Y5Mg3 (space group Im-3m)
functional: PBE
mass per unit volume: 3.73 g cm⁻³
formation energy ΔEcp relative to the most competing phases: 81 meV/atom
cohesive energy: 3.18 eV/atom
density of states at the Fermi level: 1.78 per eV per atom

stannite-type Cu2HgSiTe4
functional: r2SCAN+rVV10
bulk modulus: 57 GPa

NaPt2Zn3 (space group P6/mmm)
functional: r²SCAN
mass per unit volume: 9.82 g cm⁻³
cohesive energy: 3.28 eV/atom
density of states at the Fermi level: 0.21 per eV per atom

thorium tetraboride (space group P4/mbm)
functional: r²SCAN
net magnetization: 0.0 μ_B/atom